Simulation summary

Hf2VIn (space group P4/mmm) (-0.5% biaxial strain in the (001) plane) was studied in r2SCAN+rVV10, where its average DOS within approximately ±0.2 eV of the Fermi level equals 0.959 states/eV per atom, its ⟨v$_F$⟩ equals 3.078 10⁵ m/s, its strain energy equals 0.398 meV/atom and its average of the two in-plane principal stresses (tension taken as positive) equals -0.686 GPa. Ti$_3$GaC (space group Pm-3m) ((001) in-plane biaxial strain of +1.5%) was studied in PBEsol+SOC, where its average DOS within approximately ±0.2 eV of the Fermi level equals 0.660 states/eV per atom. InB$_3$N$_3$P (space group Amm2) was studied in HSE, where its average DOS within approximately ±0.2 eV of the Fermi level equals 0.223 states/eV per atom. Ti3WCo2Ge3 (space group Amm2) was studied in HLE17, where its average DOS within approximately ±0.2 eV of the Fermi level equals 0.662 states/eV per atom. Within HISS, ScMnGe (space group P-62m) is found to have an average DOS within approximately ±0.2 eV of the Fermi level of 0.235 states/eV per atom, a spin polarization near E$_F$ of -73.88 % and a largest on-site spin moment of 4.293 Bohr magnetons. Within HSE, CoNiCu3 (space group Imm2) is found to have an average DOS within approximately ±0.2 eV of the Fermi level of 0.250 states/eV per atom, a spin polarization near E$_F$ of -19.40 % and a largest on-site spin moment of 2.233 Bohr magnetons. Hf$_2$PdNi$_3$Al$_2$ (space group P3m1) (-0.5% [11-20] uniaxial strain) was studied in r²SCAN, where its average DOS within approximately ±0.2 eV of the Fermi level equals 0.562 states/eV per atom, its strain energy equals 0.214 meV/atom and its uniaxial stress σ (positive in tension) equals -0.901 GPa. Sc$_2$MnCuSn$_4$ (space group Amm2) was studied in v2-sregTM, where its average DOS within approximately ±0.2 eV of the Fermi level equals 0.484 states/eV per atom, its spin polarization near E$_F$ equals 10.60 % and its largest on-site spin moment equals 2.659 Bohr magnetons. Within r²SCAN, Pt3Cu5 (space group Cmmm) (remark: doubtful) is found to have an average DOS within approximately ±0.2 eV of the Fermi level of 0.513 states/eV per atom. Within GGA-PBEsol, niobium(II) oxide (space group P4/nmm) (fixed VO cell) is found to have an average DOS within approximately ±0.2 eV of the Fermi level of 0.377 states/eV per atom and a ⟨v$_F$⟩ of 6.542 10⁵ m/s. W4Ru5Ag (space group C2/m) was studied in HSE, where its average DOS within approximately ±0.2 eV of the Fermi level equals 0.413 states/eV per atom. Ti$_2$Se (space group P6$_3$/mmc) was studied in r²SCAN, where its average DOS within approximately ±0.2 eV of the Fermi level equals 0.658 states/eV per atom, its Hill shear modulus equals 66.64 GPa, its modulus of elasticity (Hill average) equals 168.3 GPa, its elastic stiffness coefficient c$_{11}$ equals 169.7 GPa, its elastic stiffness coefficient c$_{12}$ equals 78.78 GPa and its elastic stiffness coefficient c$_{13}$ equals 80.78 GPa. Zn$_4$N (space group Pm-3m) was studied in HSE, where its average DOS within approximately ±0.2 eV of the Fermi level equals 0.227 states/eV per atom. Within OFR2, Hf$_2$TiW$_3$C$_2$ (space group P3m1) is found to have an average DOS within approximately ±0.2 eV of the Fermi level of 0.901 states/eV per atom. CrPd$_3$ (space group I4/mmm) (under an applied pressure of 10 GPa) was studied in LAK, where its average DOS within approximately ±0.2 eV of the Fermi level equals 1.106 states/eV per atom, its spin polarization near E$_F$ equals 65.31 % and its largest on-site spin moment equals 3.423 Bohr magnetons. CrV$_3$C$_2$N$_2$ (space group P-6m2) was studied in GGA-PBEsol, where its average DOS within approximately ±0.2 eV of the Fermi level equals 0.709 states/eV per atom, its spin polarization near E$_F$ equals -7.66 % and its largest on-site spin moment equals 0.255 Bohr magnetons.